Simulation summary

diffusion Monte Carlo on cohesion (with LDA's fixed nodes, against r2SCAN) predicts that Sr2(CN2)Cl2 [C2/m] has a ΔE_coh (DMC − DFT) of -0.02 eV per atom. r2SCAN+rVV10 gives Ga8SbAs7 [F-43m] a crystallographic density Dx of 5.38 g/cm3, a formation energy with respect to competing phases of 19 meV atom⁻¹ and a crystal binding energy relative to isolated atoms of 3.42 eV per atom. r2SCAN+rVV10 predicts that the (33-1) surface plane of Sn5S6 [C2/m] has a surface energy per unit area of 0.34 J/m². HSE06 predicts that Ag2TeS3 [Cc] has a calculated direct band gap of 2.27 eV and a calculated band gap with SOC of 2.23 eV.